First-principles data

(0001)-oriented Ca<sub>2</sub>MnIr<sub>3</sub> surface in R-3m, no. 166, top layer half a layer of Mn, then Ca by r2SCAN -> workfunction 2.70 eV